DFT results

According to HSEsol+SOC, a thin film exposing the (11-20) face of MgLa2HfO6 (ca. 11 Å thick, outermost oxygen exchanged for sulfur) has a calculated Eg (direct) of 4.145 eV.

At the GGA-PBEsol level, a thin film exposing the (100) face of Mg2Zn2Al (thickness: approx. 13 Å, indexing: ordered cell, substitution: In for outermost Mg) shows a DOS within ~0.2 eV of EF of 0.414 states/eV per atom.

According to GGA-PBEsol, Na2LiSc6Nb3N12 in Fmm2 has a transverse acoustic velocity vT in polycrystalline form of 4.747 km/s and a θD from the mean sound velocity of 701.7 K.

At the optB88-vdW level, NbCuSn (010) in Pnma (5.8-Å-thick slab) (remark: doubtful: it includes the strain energy of another functional's geometry) shows an E_surf of 1.64 J m-2.